## elemental ruthenium (P6_3/mmc), W_Ru-C_i pair, 96-site supercell, 3.60 Å apart, sharing 2 host neighbours, C beside 6 Ru
r²SCAN results
remark: not checked against measurements
binding energy Eb (positive values indicate an attractive interaction): 0.042 eV

## copper (Fm-3m), Ir_Cu-C_i pair, 108-site supercell, 4.08 Å apart, sharing 1 host neighbour, C beside 6 Cu
PBEsol on rescaled r²SCAN geometries results
remark: not checked against measurements; may not be converged with the k-mesh
binding energy Eb (positive values indicate an attractive interaction): 0.003 eV

## molybdenum (Im-3m), substitutional Al-P pair (both on Mo sites), 108-site supercell, 2.90 Å apart, on lattice sites 2.73 Å apart, sharing no host neighbours
r²SCAN results
remark: this method missed its lab check on indium's pairs in Cu and Ag
binding energy Eb (positive values indicate an attractive interaction): -0.423 eV